Calculations on the (11-20) surface of KSb4O6I (space group P6/mmm) with r2SCAN+rVV10 yield an E_surf of 0.14 J/m^2. Calculations on tetragonal AcPd2Si2(100) surface (space group #139) with r2SCAN meta-GGA yield an E_surf of 1.25 J/m^2. Calculations on hexagonal ScAlCO(10-10) surface (space group #186) with r2SCAN meta-GGA yield an E_surf of 1.62 J/m^2. Calculations on the (01-12) surface of Cd3I2 (space group P-3m1) with r2SCAN+rVV10 (remark: perhaps lowered by a distortion) yield an E_surf of 0.04 J/m^2. Calculations on the (211) surface of tetragonal dihafnium silicide (Hf2Si) (space group #140) with r2SCAN meta-GGA yield an E_surf of 2.27 J/m^2. Calculations on the (010) surface of Zr12P13Se11 (space group Pmm2) with r2SCAN+rVV10 yield an E_surf of 1.10 J/m^2. With r2SCAN+rVV10, we obtain for cubic Au2HfAl(111) surface (space group #225) an E_surf of 1.45 J/m^2. Calculations on tetragonal ZrZn2Al(001) surface (space group #123) with r2SCAN meta-GGA yield an E_surf of 1.72 J/m^2. Calculations on the (011) surface of orthorhombic platinum digermanide (PtGe2) (space group #58) with DFT (PBE) yield an E_surf of 0.89 J/m^2. With r2SCAN+rVV10, we obtain for the (100) surface of Cs3YAs2 (space group Ibam) an E_surf of 0.22 J/m^2. Calculations on the (0001) surface of LiMgCl3 (space group R-3) with r2SCAN+rVV10 yield an E_surf of 0.17 J/m^2. With r2SCAN meta-GGA, we obtain for hexagonal HoCuSi(10-13) surface (space group #194) an E_surf of 1.55 J/m^2. With r2SCAN meta-GGA, we obtain for trigonal TiNb7B8S8(0001) surface (space group #156) an E_surf of 0.04 J/m^2. With r2SCAN+rVV10, we obtain for the (101) surface of LiHg4Po5 (space group I-4) an E_surf of 0.19 J/m^2. With r2SCAN meta-GGA, we obtain for tetragonal Hf2Pd(103) surface (space group #139) an E_surf of 1.76 J/m^2. With r2SCAN meta-GGA, we obtain for orthorhombic Zr3Be4(010) surface (space group #71) an E_surf of 1.49 J/m^2. Calculations on the (110) surface of BaPH (space group P21/m) with r2SCAN+rVV10 yield an E_surf of 0.42 J/m^2. With DFT (PBE), we obtain for CaCu5-type ThIr5(20-21) surface an E_surf of 1.93 J/m^2. With r2SCAN+rVV10, we obtain for the (01-15) surface of NaMgCl3 (space group R-3) (remark: perhaps lowered by a distortion) an E_surf of 0.31 J/m^2. With r2SCAN+rVV10, we obtain for alpha-aluminium trifluoride(01-12) surface an E_surf of 1.19 J/m^2. Calculations on the (110) surface of CaAcNi4 (space group F-43m) (another cut, no spin) with r2SCAN meta-GGA yield an E_surf of 1.17 J/m^2. Calculations on orthorhombic Sr2Pt2Al(001) surface (space group #71) with DFT (PBE) yield an E_surf of 0.54 J/m^2. Calculations on the (211) surface of Th2Hg (space group I4/mcm) with DFT (PBE) yield an E_surf of 0.98 J/m^2. With r2SCAN meta-GGA, we obtain for orthorhombic AcB2P2O2N5(110) surface (space group #31) an E_surf of 1.35 J/m^2.